1. Zr2NbPtS8 (Imm2, #44): GFN1-xTB (tight binding) density of states within about 0.4 eV of the Fermi energy 0.760 states/eV per atom
2. CH7P7O4 (Pc): HSE06+D3 theoretical smallest direct gap 2.279 eV, reciprocal of the direction-averaged inverse hole effective mass 1.398 m_e
3. Cu2HgSiSe2Te2 (Ama2, #40): PET-MAD-S 1.6 (machine-learned potential) volume 25.4 Å³ per atom
4. La2CuSi2 (C2/m, #12): PET-OMAD-S (machine-learned potential) incompressibility 74 GPa